We ran PBE+D3(BJ) on a 2D slab of Ga2InSe2S [Cm] (1 ML) and found that its valence band maximum below the vacuum level is 5.88 eV.